Simulation summary

Task: estimate the r2SCAN result for orthorhombic B<sub>2</sub>C<sub>3</sub>Tb<sub>2</sub> (Cmmm, #65).
Answer: L* 74, colour parameter a* 0.00, b* value 6 and C* (CIELAB color) 6